NbP (No. 109), v$_{\mathrm{Nb}}^{0}$, Nb-rich environment, 36 atoms per supercell | PET-OMat-S (machine-learned potential) | formation energy: 3.71 eV